{"compound": "wurtz-stannite Cu2HgSiSe4(110) with a cubic GaN(111)A overlayer", "method": "r2SCAN+rVV10", "work of separation [J/m^2]": 1.22, "shortest nearest-neighbor distance across the interface [Å]": 1.69, "interface dipole barrier [eV]": 1.08}
{"compound": "orthorhombic Sr2In2O5(100) with a tetragonal AgIn5Se8(001) overlayer", "method": "r2SCAN+rVV10", "shortest nearest-neighbor distance across the interface [Å]": 2.00}
{"compound": "I-4 Zr3Te(100) on Pm-3m LaPd3(100)", "method": "r2SCAN+rVV10", "work of separation [J/m^2]": 3.51, "shortest nearest-neighbor distance across the interface [Å]": 2.62, "contact potential difference Φ(Zr3Te) − Φ(LaPd3) [eV]": -1.46}
{"compound": "tetragonal Cr5B3(101) with a fcc Al(110) overlayer", "method": "r2SCAN+rVV10", "work of separation [J/m^2]": 3.83, "shortest nearest-neighbor distance across the interface [Å]": 2.16, "contact potential difference Φ(Al) − Φ(Cr5B3) [eV]": -0.712}